Calculated properties

DFT (r2SCAN) gives the (100) surface plane of Pd-Zn compound Pd2Zn5 (P4/mbm, tetragonal) (4.4 Å film) a DOS near EF (about ±0.2 eV) of 0.310 states/eV per atom. vdW-DF gives the (110) surface plane of Ir-Co-Cu-Al compound IrCoCuAl (F-43m, cubic) (4.1 Å film) a DOS near EF (about ±0.2 eV) of 1.319 states/eV per atom, a degree of spin polarisation around EF of -66.01 % and a largest local magnetic moment (spin contribution) of 1.632 Bohr magnetons. r2SCAN+rVV10 predicts that the (001) surface plane of CaNi4Ge6 (calcium nickel germanide) (I-42m, tetragonal) (13.1 Å film) has a DOS near EF (about ±0.2 eV) of 0.393 states/eV per atom. DFT (PBEsol) predicts that Li3TbBi2 (P-3m1) has a DOS near EF (about ±0.2 eV) of 1.280 states/eV per atom, a degree of spin polarisation around EF of -93.78 % and a largest local magnetic moment (spin contribution) of 5.797 Bohr magnetons. DFT (PBEsol) predicts that a slab model of the (100) surface of Ru-In compound RuIn3 (about 10 Å thick, with Tl for the outermost In) has a DOS near EF (about ±0.2 eV) of 0.740 states/eV per atom, a degree of spin polarisation around EF of 5.40 % and a largest local magnetic moment (spin contribution) of 0.447 Bohr magnetons. DFT-LDA predicts that the Rh-Co compound Rh4Co (R-3m, rhombohedral) has a DOS near EF (about ±0.2 eV) of 1.355 states/eV per atom, a degree of spin polarisation around EF of -7.78 % and a largest local magnetic moment (spin contribution) of 1.591 Bohr magnetons. vdW-DF predicts that a (311)-oriented L12 MnNi3 surface (5.3 Å film) has a DOS near EF (about ±0.2 eV) of 1.247 states/eV per atom, a degree of spin polarisation around EF of -32.60 % and a largest local magnetic moment (spin contribution) of 3.961 Bohr magnetons. hybrid DFT (HSE06) predicts that the (10-10) surface of Hf3Zr3AuSb2 (P-62m) (6.7 Å film) has a DOS near EF (about ±0.2 eV) of 1.029 states/eV per atom. HISS predicts that the W-Cr compound W8Cr (I4/mmm, tetragonal) has a DOS near EF (about ±0.2 eV) of 0.264 states/eV per atom. DFT (PBEsol) gives the (010) surface plane of La-Pd-Sn compound LaPd2Sn2 (C2/m, monoclinic) (6.8 Å film) a DOS near EF (about ±0.2 eV) of 0.682 states/eV per atom. DFT (PBEsol) predicts that the (110) surface plane of Ba-Cu-Ga compound BaCuGa2 (Cmcm, orthorhombic) (7.8 Å film) has a DOS near EF (about ±0.2 eV) of 0.676 states/eV per atom. DFT (r2SCAN) predicts that the (11-20) surface of MgPt2Zn2Ga2 (R-3m) (8.6 Å film) has a DOS near EF (about ±0.2 eV) of 0.341 states/eV per atom.